[harmonic transition-state theory on RPBE//rev-vdW-DF2] the reaction Ru(cod)(CO)* → Ru(CO)* + cod* on Ru(0001), cod: 1,5-cyclooctadiene (remark: the barrier may be too low, as DFT didn't follow the whole path; DFT didn't follow the whole path): log10 of the forward rate constant in s⁻¹ (200 °C) = -7.3, log10 of the forward rate constant in s⁻¹ (300 °C) = -3.8, log10 of the forward rate constant in s⁻¹ (400 °C) = -1.3, log10 of the backward rate constant in s⁻¹ (300 °C, per site at unit coverages) = 4.0
[harmonic transition-state theory on r2SCAN+rVV10//rev-vdW-DF2] the reaction BCl* + H* → HCl* + B* on Mo(110) (remark: the same calculation in rev-vdW-DF2 missed its lab check on barriers; probably too high; only an estimate, as no saddle converged): log10 of the forward rate constant in s⁻¹ (200 °C, per site at unit coverages) = -8.0, log10 of the forward rate constant in s⁻¹ (300 °C, per site at unit coverages) = -4.0, log10 of the forward rate constant in s⁻¹ (400 °C, per site at unit coverages) = -1.2, log10 of the backward rate constant in s⁻¹ (300 °C, per site at unit coverages) = 11.2